* cubic Y4Ga12Sn (Im-3m, no. 229): DFT (r2SCAN) stiffness coefficient c11 95.5 GPa, stiffness coefficient c12 62.8 GPa, stiffness coefficient c44 27.9 GPa